Compound	Space group	Case	Functional	Remark	Calculated minimum direct energy gap [eV]	experiment
Ga₃P₂As	Cc, monoclinic	-	DFT-PBE	-	1.407	-
ScTaO4	Cmmm	on the lattice of VTaO4	HSE03	-	3.941	-
MoSTe	R3m	+2.4% biaxial strain in the (0001) plane, other dimensions held	HSEsol	-	1.741	-
Ag3Na5O4	I4/mmm	-	optB88-vdW	-	0.333	-
ZrSnS₄	P-3m1, trigonal	-	HSE06@PBE	-	2.522	-
RbAlO₂	Fd-3m, cubic	(111) biaxial strain, ε_∥ = +1.6%, ε_⊥ = 0	PBE+D3	-	3.242	-
hexagonal WO₃	P6/mmm, hexagonal	-	HSE06@PBE	-	2.964	WO3 (P21/c): smallest direct gap = 3.5 eV (direct optical gap, photoelectrochemical)
MoWS₃Se	Pm, monoclinic	-	GFN1-xTB (tight binding)	doubtful: it relaxed to a cell whose proportions differ from the given one's by over 8%	1.657	-
RbSn₂P₃O₁₂	R-3, rhombohedral	+1.6% strain along the [0001] axis, no transverse cell relaxation	LAK	-	4.656	-
InGaS₂	R3m, rhombohedral	using the InGaSe₂ cell parameters	WC	-	0.411	-
PbTiO3	P63/mmc	on the lattice of BaTiO3	hybrid DFT (HSE06)	-	3.347	-
HfPtS₄	P2/m, monoclinic	(100) biaxial strain, ε_∥ = -3.6%, ε_⊥ = 0	GW (G₀W₀@PBE)	-	1.220	-
3C-GaP	-	-	GW (G₀W₀@PBE)	-	2.331	smallest direct gap = 2.88 eV (0 K)
CaAl₂HfO₆	P4/mmm, tetragonal	-	GW (G₀W₀@PBE)	-	4.584	-
cubic perovskite CsPbI₃	-	-	DFT-PBE	-	1.287	-
wurtzite ZnO	-	uniaxial strain ∥ [11-20]: -0.75%	PBE+D3	-	0.941	unstrained ZnO (P63mc): band gap = 3.2 eV (bulk)
SrZrO₃	Pm-3m, cubic	using the SrTiO₃ cell parameters	GW (G₀W₀@PBE)	-	5.286	-
Al₅As₄Sb	I-4m2, tetragonal	biaxially strained by -1% in the (001) plane	HSEsol	-	1.832	-
Mg₃Cd₄HgTe₈	Pm, monoclinic	-	HSE06@PBE	-	1.737	-
Be2C	Fm-3m	-1.5% uniaxial strain along [110]	HSE06@PBE	-	4.836	-
GaAlSb₂	Cm, monoclinic	uniaxial strain ∥ [001]: +1.6%	PBE0@PBE	-	1.550	-
HfTi₃O₈	P-4m2, tetragonal	-	DFT-PBEsol	-	2.229	-
BiInS₃	-	2D form	GLLB-SC	-	3.198	-
ScGe₂SbTe₅	P3m1, trigonal	biaxially strained by +0.5% in the (0001) plane	PBEsol0	-	1.269	-